r2SCAN+rVV10 run on bare NiSi (010) substrate (Pnma axes, b < a, c), Cl atom (bonded to Hf, and to Ni of the surface; one of 2 alike) of intact adsorbed HfCl4, coverage 0.89 per nm² (remark: the thin slab distorts; the surface is metastable, as it has a lower form) finished: bond distance R(Cl–Hf) = 2.46 angstrom, bond length between adsorbate Cl and surface Ni = 2.34 angstrom, z coordinate relative to the highest non-hydrogen atom of the slab without adsorbate = 2.6 angstrom
r2SCAN+rVV10 run on Si3N4 (amorphous, 4.3 NH2 + 4.3 NH per nm²), Cl atom (bonded to Hf; one of 4 alike) of intact adsorbed HfCl4, coverage 0.86 per nm² (remark: one small patch, and a learned potential made the glass; the surface is metastable, as it has a lower form) finished: bond distance R(Cl–Hf) = 2.45 angstrom, z coordinate relative to the highest non-hydrogen atom of the slab without adsorbate = 0.7 angstrom
r2SCAN+rVV10 run on (1-102) face of alpha-phase Al2O3, hydroxylated to 4.1 terminally bound and 4.1 bridge-bonded OH per nm², Cl atom (in Cl3Hf; bonded to Hf) of the adsorbed product of the step O-H* + HfCl4 → O-HfCl3* + HCl, coverage 0.82 per nm² (remark: the product may have lower forms) finished: bond distance R(Cl–Hf) = 2.36 angstrom, z coordinate relative to the highest non-hydrogen atom of the slab without adsorbate = 2.9 angstrom
r2SCAN+rVV10 run on hydroxyl-covered monoclinic HfO2(-111) with OH densities of 2.3 nm⁻² (terminal) and 2.3 nm⁻² (bridging), Cl atom (in ClHHfO; bonded to Hf) of the adsorbed product of the step (O)2HfCl2* + H2O → (O)2HfCl(OH)* + HCl (earlier: HfCl4 binds at O-H and loses Cl as HCl, then the grafted group loses Cl as HCl to another O-H), coverage 0.76 per nm² (remark: the product may have lower forms) finished: bond distance R(Cl–Hf) = 2.36 angstrom, z coordinate relative to the highest non-hydrogen atom of the slab without adsorbate = 2.8 angstrom
r2SCAN+rVV10 run on Cl/Si(100)-(2×1) (1 ML, one Cl per dimer atom), surface Cl atom (bonded to Hf of the adsorbate; 2.7 Å above the adsorbate-free surface's top heavy atom) beside reacted HfBr4 (split into Br3ClHf (with Cl from the slab, with no bond to the surface) and Br (on Si)), coverage 0.85 per nm² (remark: other products may be lower) finished: length of the Cl-Hf bond to the adsorbed species = 2.30 angstrom
r2SCAN+rVV10 run on α-cristobalite SiO2(101) with 4.9 single silanols per nm², Cl atom (in Cl3HHfLaO2; bonded to Hf and La) of the adsorbed product of the step La-O-H* + HfCl4 → La-O-HfCl3* + HCl (earlier: LaCp3 binds at O-H and loses Cp as CpH, then H2O replaces the grafted group's Cp with OH, releasing CpH (twice)), coverage 0.61 per nm² (remark: the product may have lower forms) finished: bond distance R(Cl–Hf) = 2.46 angstrom, bond distance R(Cl–La) = 3.04 angstrom, z coordinate relative to the highest non-hydrogen atom of the slab without adsorbate = 3.3 angstrom
r2SCAN+rVV10 run on bare Ir(111) surface, Cl atom (in Cl3Hf; bonded to Hf, and to Ir of the surface) of the adsorbed product of the step HfCl4 → HfCl3* + Cl*, coverage 0.98 per nm² (remark: the product may have lower forms) finished: bond distance R(Cl–Hf) = 2.41 angstrom, bond length between adsorbate Cl and surface Ir = 2.53 angstrom, z coordinate relative to the highest non-hydrogen atom of the slab without adsorbate = 2.6 angstrom
r2SCAN+rVV10 run on adsorbate-free wurtzite-type ZnO(10-10), Cl atom (in Cl3Hf; bonded to Hf) of the adsorbed product of the step HfCl4 → HfCl3* + Cl*, coverage 0.75 per nm² (remark: the product may have lower forms) finished: bond distance R(Cl–Hf) = 2.33 angstrom, z coordinate relative to the highest non-hydrogen atom of the slab without adsorbate = 2.7 angstrom
r2SCAN+rVV10 run on pristine anatase TiO2(101), Cl atom (in Cl3Hf; bonded to Hf, and to Ti of the surface; one of 2 alike) of the adsorbed product of the step HfCl4 → HfCl3* + Cl*, coverage 0.86 per nm² (remark: the product may have lower forms) finished: bond distance R(Cl–Hf) = 2.61 angstrom, bond length between adsorbate Cl and surface Ti = 2.50 angstrom, z coordinate relative to the highest non-hydrogen atom of the slab without adsorbate = 1.7 angstrom
r2SCAN+rVV10 run on bare Cu(111) surface, Cl atom (bonded to Hf) of intact adsorbed HfCp2Cl2, coverage 1.14 per nm² finished: bond distance R(Cl–Hf) = 2.40 angstrom, z coordinate relative to the highest non-hydrogen atom of the slab without adsorbate = 6.1 angstrom
r2SCAN+rVV10 run on bare Rh(111) surface, Cl atom (in Cl3Hf; bonded to Hf, and to Rh of the surface; one of 2 alike) of the adsorbed product of the step HfCl4 → HfCl3* + Cl*, coverage 1.01 per nm² (remark: the product may have lower forms) finished: bond distance R(Cl–Hf) = 2.41 angstrom, bond length between adsorbate Cl and surface Rh = 2.52 angstrom, z coordinate relative to the highest non-hydrogen atom of the slab without adsorbate = 2.6 angstrom
r2SCAN+rVV10 run on gaseous hafnium tetrachloride (HfCl4), Cl atom (bonded to Hf; one of 4 alike), isolated molecule finished: bond distance R(Cl–Hf) = 2.30 angstrom
r2SCAN+rVV10 run on pristine GaN(10-10), Cl atom (in Cl3Hf; bonded to Hf, and to Ga of the surface; one of 2 alike) of the adsorbed product of the step HfCl4 → HfCl3* + Cl*, coverage 1.01 per nm² (remark: the product may have lower forms) finished: bond distance R(Cl–Hf) = 2.53 angstrom, bond length between adsorbate Cl and surface Ga = 2.41 angstrom, z coordinate relative to the highest non-hydrogen atom of the slab without adsorbate = 2.1 angstrom
r2SCAN+rVV10 run on bare CoSi2(111), ending in a Si-Co-Si trilayer, Cl atom (bonded to Hf, and to Si of the surface; one of 2 alike) of intact adsorbed HfCl4, coverage 0.91 per nm² (remark: at best metastable, as a reacted form is lower) finished: bond distance R(Cl–Hf) = 2.53 angstrom, bond length between adsorbate Cl and surface Si = 2.32 angstrom, z coordinate relative to the highest non-hydrogen atom of the slab without adsorbate = 2.2 angstrom
r2SCAN+rVV10 run on Mo(110), with half a layer of O in threefold hollows (2×1), Cl atom (in Cl3Hf; bonded to Hf, and to 2 Mo of the surface) of reacted HfCl4 (split into Cl3Hf (on Mo and O) and Cl (on Mo)), coverage 0.89 per nm² (remark: other products may be lower) finished: bond distance R(Cl–Hf) = 2.51 angstrom, shortest Cl–Mo bond length to the surface = 2.69 angstrom, largest Cl(adsorbate)–Mo(surface) bond distance = 2.89 angstrom, z coordinate relative to the highest non-hydrogen atom of the slab without adsorbate = 1.3 angstrom
r2SCAN+rVV10 run on gaseous dichlorobis(cyclopentadienyl)hafnium (HfCp2Cl2), Cl atom (bonded to Hf; one of 2 alike), isolated molecule finished: bond distance R(Cl–Hf) = 2.40 angstrom